| Formula | Space group | Case | Theory | Calculated band gap [eV] |
|---|---|---|---|---|
| Ta₃Nb₄ | R3m | at the lattice parameters of Ta₃Mo₄ | PBEsol | 0.0 |